Q: What does r2SCAN give for cubic AlGa₃Sb₄ [P4̄3m]?
A: The powder d_eff is 195 pm/V, the max. d_SHG (all polarizations parallel) is 267 pm/V, the refractive index is 3.694 and the Miller coefficient is 0.097 pm/V.

Task: estimate the r2SCAN result for monoclinic MgNa₂GeO₄ [Pc] (at a temperature of 300 K).
Answer: intragranular κ_lat along the a axis (grain size 100 nm) 4.7 W/mK, lattice thermal conductivity along the b axis within a single 100 nm grain 3.9 W/mK and single-grain lattice thermal conductivity κl (c axis, 100 nm grain) 5.4 W/mK

Q: What does r2SCAN give for orthorhombic Ga₂GeO₅ [Pnnm] (at a temperature of 300 K)?
A: The third- to second-order force ratio F3/F2 in percent at classical thermal displacements is 14, the percentage contribution of four-phonon processes to the scattering of heat-carrying phonons is 18 and the percentage contribution of tunneling to thermal conductivity is 19.

Task: estimate the r2SCAN result for tetragonal Li₂TeO₄ [P4₁22].
Answer: average phonon frequency of the Li atoms 376 1/cm, average phonon frequency of the Te atoms 248 1/cm and average phonon frequency of the O atoms 462 1/cm

Task: estimate the HSE06 + spin-orbit coupling result for electrons in Cu2ZnSiSe4 [I-42m].
Answer: peak τ-scaled power factor σS²/τ at 300 K 3.6 ×10¹⁰ W/(m K² s), peak τ-scaled power factor σS²/τ at 600 K 13 ×10¹⁰ W/(m K² s) and peak τ-scaled power factor σS²/τ at 900 K 27 ×10¹⁰ W/(m K² s)

Q: What does r2SCAN+U give for tetragonal CrCoCuO₄ [P4₁22] (remark: may be too low, without LO-TO splitting)?
A: The ω_max is 667 1/cm.

Task: estimate the r2SCAN result for monoclinic AgGeTeO₆ [C2/c] (at a temperature of 300 K).
Answer: v_median of heat carriers along the axis of smallest κ 1.7 km s⁻¹ and median relaxation time of heat-carrying phonons along the lowest-κ direction 24 ps

Q: What does r2SCAN+rVV10 give for SnSe2 [Fd-3m]?
A: The first-neighbor distance r(Sn–Se) is 2.71 angstrom.

Task: estimate the r2SCAN + spin-orbit coupling result for p-type conduction in tetragonal AgBSe₂ [I4̄2d].
Answer: peak τ-scaled power factor σS²/τ at 300 K 29 ×10¹⁰ W/(m K² s), peak τ-scaled power factor σS²/τ at 600 K 68 ×10¹⁰ W/(m K² s) and peak τ-scaled power factor σS²/τ at 900 K 94 ×10¹⁰ W/(m K² s)

Task: estimate the r2SCAN result for tetragonal NiK₃O₂ [P4₁2₁2] (remark: has imaginary modes).
Answer: most imaginary phonon frequency -14 1/cm, ω_max 715 1/cm and ωLO,max at Γ 713 1/cm

Q: What does r2SCAN+U give for orthorhombic CaNi₂O₅ [Pmmn]?
A: The rms displacement u_rms of Ca along [100] at T = 298 K is 0.073 angstrom, the square root of the b-axis mean-square displacement of Ca at 298 K is 0.126 angstrom, the root-mean-square displacement of calcium along the c axis at 298 K is 0.092 angstrom, the rms displacement u_rms of Ni along [100] at T = 298 K is 0.066 angstrom, the square root of the b-axis mean-square displacement of Ni at 298 K is 0.065 angstrom and the root-mean-square displacement of nickel along the c axis at 298 K is 0.081 angstrom.

Task: estimate the r2SCAN + spin-orbit coupling result for electrons in WO3 [Pnma] (remark: The undoped crystal's own electrons and holes change the coefficient by 10 μV/K or more up to 10¹⁸ per cm³ at 900 K, and the second set's often at heavier doping and lower temperature too. Those values hang on the gap, and on giving electrons and holes the same relaxation time. r2SCAN usually makes a gap too narrow. HSE06 gives these bands a gap of 1.95 eV).
Answer: thermopower S with 1e+18 carriers/cm³ at 600 K -629 μV/K, thermopower S with 1e+19 carriers/cm³ at 600 K -436 μV/K, thermopower S with 1e+20 carriers/cm³ at 600 K -260 μV/K and thermopower S with 1e+21 carriers/cm³ at 600 K -89 μV/K

Task: estimate the r2SCAN result for orthorhombic perovskite CdKF₃.
Answer: mean K on-site force constant 39 N/m, mean Cd on-site force constant 185 N/m and mean F on-site force constant 75 N/m

Q: What does r2SCAN+U give for orthorhombic VCaSb₂O₈ [Cmmm] (remark: without LO-TO splitting)?
A: The ω_max(Γ) is 783 1/cm.

Q: What does HSE06 + spin-orbit coupling give for electron transport in hexagonal CaP [P6̄2m]?
A: The thermopower S with 1e+18 carriers/cm³ at 300 K is -460 μV/K, the thermopower S with 1e+19 carriers/cm³ at 300 K is -268 μV/K, the thermopower S with 1e+20 carriers/cm³ at 300 K is -121 μV/K and the thermopower S with 1e+21 carriers/cm³ at 300 K is -53 μV/K.

Task: estimate the r2SCAN + spin-orbit coupling result for p-type conduction in monoclinic Mg₂SrBa₃Si₄O₁₄ [Cm] (remark: The holes are so heavy that they may hop rather than move in bands, which the calculation assumes).
Answer: thermopower S with 1e+18 carriers/cm³ at 900 K 861 μV/K, thermopower S with 1e+19 carriers/cm³ at 900 K 663 μV/K, thermopower S with 1e+20 carriers/cm³ at 900 K 464 μV/K and thermopower S with 1e+21 carriers/cm³ at 900 K 266 μV/K